Computed values

K2CdGeS4 (space group C2) by TASK => calculated excess of the least direct gap over the band gap in TASK 0.27 eV
tetragonal perovskite strontium tin oxide by TASK => calculated excess of the least direct gap over the band gap in TASK 0.01 eV
Cd3BeSe4 (space group P-43m) by TASK => calculated excess of the least direct gap over the band gap in TASK 0.00 eV
CdCN2 (cadmium carbodiimide) (space group R-3m, no. 166) by TASK => calculated excess of the least direct gap over the band gap in TASK 0.59 eV